Simulation summary

1. SnCdSSe, sheet: HSE06 (remark: doubtful) VBM depth below vacuum 4.39 eV